Computed values

With DFT (PBEsol), we obtain for the 180° DW on (010) in o-Hf0.5Zr0.5O2 (Pca21) (with the tetragonal pattern reversed and the polar layers shifted by half a cell, cations ordered in planes that alternate along c, at +2% biaxial strain across the polar axis) (remark: not checked against measurements) a ΔP across the domain wall with O confined to its cation tetrahedron of 93.8 μC/cm2.
Calculations on the 180° domain wall on (31-40) in wurtzite AgI (an IDB* with a kink every 3½ cells, whose step moves those kinks) with DFT (PBEsol) (remark: not checked against measurements) yield a ΔP between the adjacent domains of 44.3 μC/cm2.
With DFT (r2SCAN), we obtain for the 180° DW on (100) in o-Zr0.75Hf0.25O2 (Pca21) (with the tetragonal pattern reversed and the polar layers in register, cations ordered with one Hf in each 12-atom cell) (remark: not checked against measurements) a ΔP across the wall, with O crossing the cation plane of 136.4 μC/cm2.
Calculations on the 180° DW on (100) in o-Hf0.75Ce0.25O2 (Pca21) (with the tetragonal pattern kept and the polar layers shifted by half a cell, cations ordered with one Ce in each 12-atom cell) with r2SCAN+rVV10 (remark: not checked against measurements) yield a ΔP across the domain wall with O confined to its cation tetrahedron of 96.8 μC/cm2 and a dilation across the domain wall of 5 pm.
Calculations on the 180° domain wall on (010) in polar orthorhombic (Pca21) ZrO2 (with the tetragonal pattern reversed and the polar layers shifted by half a cell, at +1% biaxial strain across the polar axis) with DFT (PBEsol) (remark: not checked against measurements) yield a ΔP across the domain wall with O confined to its cation tetrahedron of 101.5 μC/cm2.
With DFT (PBEsol), we obtain for the 180° DW on (010) in o-HfO2 (Pca21) (with the tetragonal pattern reversed and the polar layers shifted by half a cell, at +1% biaxial strain across the polar axis) (remark: not checked against measurements) a ΔP across the domain wall with O confined to its cation tetrahedron of 102.0 μC/cm2.
With DFT (r2SCAN), we obtain for the 180° domain wall on the (31-40) plane in wurtzite CuI (kinked IDB*, kink spacing 3½ cells, migrating by kink motion, -3% biaxial strain perpendicular to the polar axis) (remark: not checked against measurements) a ΔP between the adjacent domains of 57.2 μC/cm2.
Calculations on R3c-LiNbO3, 180° wall on (10-10) (X DW, -1% biaxial strain ⊥ Ps) with r2SCAN+rVV10 (remark: not checked against measurements) yield a ΔP between the adjacent domains of 169.8 μC/cm2, a dilation across the domain wall of 0 pm and a largest Bloch-like polar displacement in the wall of 0.000 Å.
Calculations on the 180° DW on (010) in o-Hf0.75Zr0.25O2 (Pca21) (with the tetragonal pattern kept and the polar layers shifted by half a cell, cations ordered with one Zr in each 12-atom cell) with r2SCAN+rVV10 (remark: not checked against measurements) yield a ΔP across the domain wall with O confined to its cation tetrahedron of 108.0 μC/cm2 and a dilation across the domain wall of 8 pm.